Simulation summary

| compound | space group | case | theory | mean atomic volume [Å³ per atom] |
|---|---|---|---|---|
| RuCoAs | P4/nmm | - | PET-OMat-S (machine-learned potential) | 13 |
| CaZn3O4 | Amm2 | biaxial ε∥ = -1%, (010) plane | DFT (LDA) | 13 |